{"formula": "tetragonal CsRb2IrO4", "sg": "I-4m2, tetragonal", "case": "S_O, substitution level 1/16", "xc": "HSE06 hybrid DFT", "substitution energy [eV]": 1.64}
{"formula": "orthorhombic GaAlSb2", "sg": "C222, orthorhombic", "case": "As_Sb, substitution level 1/16", "xc": "r2SCAN meta-GGA", "remark": "doubtful: the cells may differ in a second way, such as a distortion that only some of them made, so their differences needn't come from the stated change", "substitution energy [eV]": -0.22}
{"formula": "tetragonal perovskite strontium hafnate", "case": "Rb_Sr, substitution level 1/8", "xc": "DFT (PBEsol)", "substitution energy [eV]": 4.69}
{"formula": "triclinic LiCoSO4F", "sg": "P-1, triclinic", "case": "Mn_Co (site 1 of 2), substitution level 1/4", "xc": "r2SCAN meta-GGA", "substitution energy [eV]": -1.91}
{"formula": "Pt9Pd2Au", "sg": "P4/mmm", "case": "Zn substituting for Pt (site 3 of 4), 1 in 36", "xc": "HSE06 hybrid DFT", "substitution energy [eV]": -1.67}
{"formula": "rocksalt cadmium(II) sulfide", "sg": "Fm-3m, cubic", "case": "As_Cd, substitution level 1/27", "xc": "r2SCAN+D3(BJ)", "remark": "doubtful", "substitution energy [eV]": 1.93}
{"formula": "Pt3Cu2Al10", "sg": "I4/mmm", "case": "Co substituting for Cu, 1 in 4", "xc": "MACE-MPA-0 (machine-learned potential)", "substitution energy [eV]": -0.51}
{"formula": "hexagonal CaLaPt4Sn2", "sg": "P-6m2, hexagonal", "case": "In_Sn, substitution level 1/8", "xc": "HSE06 hybrid DFT", "remark": "doubtful: it includes the strain energy of another functional's geometry", "substitution energy [eV]": 0.13}
{"formula": "rocksalt aluminum nitride", "case": "As_Al, substitution level 1/27", "xc": "PET-OMat-S (machine-learned potential)", "substitution energy [eV]": 5.89}
{"formula": "rocksalt magnesium selenide", "sg": "Fm-3m, cubic", "case": "Ge_Se, substitution level 1/27", "xc": "DFT (PBEsol)", "remark": "doubtful", "substitution energy [eV]": 4.25}
{"formula": "tetragonal molybdenum iron boride (Mo2FeB2)", "sg": "P4/mbm, tetragonal", "case": "C_B, substitution level 1/12", "xc": "HSE06 hybrid DFT", "remark": "doubtful: it includes the strain energy of another functional's geometry", "substitution energy [eV]": 1.96}
{"formula": "SnGe12Si3", "sg": "Pm", "case": "P substituting for Ge (site 12 of 12), 1 in 24", "xc": "PET-OMat-S (machine-learned potential)", "substitution energy [eV]": -0.21}
{"formula": "monoclinic Pt4S4SeTe3", "sg": "Cm, monoclinic", "case": "P_S (site 1 of 3), substitution level 1/12", "xc": "HSE06 hybrid DFT", "remark": "doubtful: it includes the strain energy of another functional's geometry", "substitution energy [eV]": 0.15}
{"formula": "InGaO3 II", "case": "Be_Ga, substitution level 1/6", "xc": "PET-OMat-S (machine-learned potential)", "substitution energy [eV]": 0.96}
{"formula": "monoclinic GaAlNP", "sg": "Cm, monoclinic", "case": "Sb_P (site 2 of 3), substitution level 1/9", "xc": "SOGGA11", "remark": "doubtful: it includes the strain energy of another functional's geometry", "substitution energy [eV]": 2.74}
{"formula": "monoclinic Rb2LaBiSe4", "sg": "P2/m, monoclinic", "case": "Ge_Bi, substitution level 1/4", "xc": "r2SCAN meta-GGA", "substitution energy [eV]": 1.83}
{"formula": "PdNb2S6", "sg": "C2/m", "case": "N substituting for S (site 1 of 3), 1 in 18", "xc": "r2SCAN+D3(BJ)", "substitution energy [eV]": 2.42}
{"formula": "trigonal WNiP", "sg": "P31m, trigonal", "case": "As_P (3-fold site), substitution level 1/9", "xc": "r2SCAN meta-GGA", "substitution energy [eV]": 1.34}
{"formula": "triclinic In3GaPAs3", "sg": "P1, triclinic", "case": "Ge_As (next to 4 In), substitution level 1/12", "xc": "PET-MAD-S 1.6+D3(BJ) (machine-learned potential)", "substitution energy [eV]": 1.45}
{"formula": "TiCo4Au", "sg": "F-43m", "case": "Ag substituting for Au, 1 in 4", "xc": "MS0", "remark": "doubtful: it includes the strain energy of another functional's geometry", "substitution energy [eV]": 0.67}
{"formula": "tetragonal AgCuCdSiTe4", "sg": "I-4, tetragonal", "case": "Au_Cd, substitution level 1/5", "xc": "OFR2", "remark": "doubtful: it includes the strain energy of another functional's geometry", "substitution energy [eV]": 0.95}
{"formula": "rhombohedral TiPd4Al3", "sg": "R-3m, rhombohedral", "case": "Zn_Al (site 1 of 2), substitution level 1/12", "xc": "HSE06 hybrid DFT", "substitution energy [eV]": 0.55}
{"formula": "trigonal cadmium(II) oxide (CdO)", "sg": "P3m1, trigonal", "case": "Al_Cd (site 2 of 6), substitution level 1/24", "xc": "r2SCAN meta-GGA", "substitution energy [eV]": -4.85}
{"formula": "hexagonal Ti4InN2S", "sg": "P-6m2, hexagonal", "case": "Tl_In, substitution level 1/4", "xc": "DFT-LDA", "remark": "doubtful: it includes the strain energy of another functional's geometry", "substitution energy [eV]": 0.37}
{"formula": "Zr3GaN", "sg": "Cmcm", "case": "C substituting for N, 1 in 6", "xc": "DFT-LDA", "remark": "doubtful: it includes the strain energy of another functional's geometry", "substitution energy [eV]": 2.79}
{"formula": "RbPO3", "sg": "P21/c", "case": "K substituting for Rb, 1 in 8", "xc": "DFT (PBEsol)", "substitution energy [eV]": 0.03}
{"formula": "tetragonal Hf2CrSi2", "sg": "P4/mbm, tetragonal", "case": "Ti_Cr, substitution level 1/6", "xc": "PET-OMat-S (machine-learned potential)", "substitution energy [eV]": -0.67}
{"formula": "monoclinic CaYAgS3", "sg": "C2/m, monoclinic", "case": "Te_S (next to 4 Ag and 2 Y), substitution level 1/18", "xc": "r2SCAN meta-GGA", "substitution energy [eV]": 1.21}
{"formula": "A15 V3Au", "case": "Ti_Au, substitution level 1/8", "xc": "DFT (PBEsol)", "substitution energy [eV]": -0.07}
{"formula": "trigonal CdCo2F6", "sg": "P-31m, trigonal", "case": "Ga_Co, substitution level 1/6", "xc": "r2SCAN meta-GGA", "substitution energy [eV]": -0.23}
{"formula": "chalcopyrite CuGaSe2", "sg": "I-42d", "case": "As substituting for Ga, 1 in 8", "xc": "r2SCAN+rVV10", "substitution energy [eV]": 2.54}
{"formula": "monoclinic Ta2WMo2Si3", "sg": "C2/c, monoclinic", "case": "Hf_Ta, substitution level 1/8", "xc": "DFT-LDA", "remark": "doubtful: it includes the strain energy of another functional's geometry", "substitution energy [eV]": -0.26}